First-principles data

[rev-vdW-DF2] dissociation of adsorbed CCHC into adsorbed CHC and adsorbed carbon on the Si-terminated HfSi(210) surface (axis setting b < c < a) (remark: not checked against measurements; the surface itself rearranges): reaction energy with each species adsorbed separately = 0.87 eV
[r2SCAN+rVV10] otherwise bare Ge(001)-(2×1), reaction Ga(CH3)2* → GaCH3* + CH3* (decomposition of an adsorbed fragment; the group's CH3 moves to a surface Ge atom that is three or more bonds from its site, and its Ga atom bonds to a surface Ge atom that is two bonds from its site) at the two atoms of one dimer (Ge-Ga(CH3)2 and Ge-CH3), surface supercell of 2.56 nm² (remark: not checked against measurements): reaction energy ΔE = -0.32 eV, energy of reaction to the product, lowest-energy site found = -0.78 eV
[r2SCAN+rVV10//rev-vdW-DF2] cyclo[CH(SiH3)CHCHCHCH]* → (Cp)* + SiH3* on the Mo/Si-terminated tetragonal MoSi2(110) surface (remark: not checked against measurements): reaction energy with each species adsorbed separately = 0.35 eV
[rev-vdW-DF2] the reaction Ru(acac)3* + H* → Ru(acac)2* + Hacac* on Al/Ru-terminated RuAl(110), Hacac: acetylacetone (enol), acac: acetylacetonate (remark: this method puts whole depositions too far uphill): reaction energy with each species adsorbed separately = -0.31 eV
[r2SCAN+rVV10//rev-vdW-DF2] elementary step cyclo[CH(SiI3)CHCHCHCH]* → cyclo[CH(SiI2)CHCHCHCH]* + I* on NiSi(010) with mixed Ni/Si termination (lattice setting b < a < c) (remark: not checked against measurements; a bond is so stretched that an adsorbate may be little more than its pieces): reaction energy with each species adsorbed separately = -1.70 eV
[ωB97M-V//r2SCAN+rVV10] bare α-Al2O3(0001), ligand transfer O* + PCl3 → O-PCl2* + Cl*, which hands Cl to a top Al atom (originally bonded to 3 O), 1.37 nm² cell (remark: not checked against measurements; other bonds change too): ΔE from the separated reactants to the product = -4.96 eV
[RPBE//rev-vdW-DF2] reaction NH* → H* + N* on Al/Cu-terminated θ-CuAl2(101) (remark: not checked against measurements; the surface itself rearranges): reaction energy with each species adsorbed separately = 0.26 eV
[RPBE//rev-vdW-DF2] surface reaction CHCHCHCHC* → CHCCHCHC* + H* over η2-CuAl(001) (Al/Cu termination, b < c < a setting) (remark: not checked against measurements): reaction energy with each species adsorbed separately = 0.52 eV
[ωB97M-V//r2SCAN+rVV10] ScF3(100) (6-fold coordinated site), ligand transfer F* + SiCl2(CH3)2 → Cl* + SiFCl(CH3)2, which hands Cl to a top Sc atom (originally bonded to 6 F), cell area 1.62 nm² (remark: not checked against measurements; other bonds change too): reaction energy from the separated reactants to the separated products = -0.40 eV, energy change from the separated reactants to the products as adsorbed, desorption not included = -1.43 eV, energy of the desorbed gaseous product relative to its adsorbed state = 1.03 eV
[r2SCAN+rVV10//rev-vdW-DF2] step CH3CH2I* → CH2CH2I* + H* on hfac-precovered Ir(111) (1.9 hfac/nm²), 1.61 nm² cell, hfac: hexafluoroacetylacetonate (remark: not checked against measurements): reaction energy with each species adsorbed separately = 0.00 eV
[optB88-vdW//rev-vdW-DF2] scission of surface-bound SiH3SiHSiH3 into surface-bound SiH3SiH and SiH3 on the Si/Ti termination of Ti5Si3(0001) (remark: not checked against measurements; the program warned about an electronic state): reaction energy with each species adsorbed separately = -1.11 eV
[r2SCAN+rVV10//rev-vdW-DF2] splitting of surface-bound SiH3Cl into surface-bound SiH3 and Cl on the Co/Si-terminated (100) face of CoSi already carrying 3.4 CO adsorbates per square nanometer, A = 1.17 nm² (remark: not checked against measurements; it may split as it lands; the slab's lower magnetic state isn't used): reaction energy with each species adsorbed separately = -0.22 eV